DFT results

Formula & Symmetry & Case & Method & Remark & Surface energy γ [J/m²] \\
\hline
Zr$_{8}$Au & I4/mmm & (100)-oriented surface, thickness t = 9.6 Å & BEEF-vdW & doubtful: it includes the strain energy of another functional's geometry & 1.86 \\
ordered Mg$_{0.2}$Cd$_{0.8}$Se$_{0.4}$Te$_{0.6}$ & R3m & (11$\bar{2}$0)-oriented surface, thickness t = 8.9 Å & HSE03 & doubtful: it includes the strain energy of another functional's geometry & 0.25 \\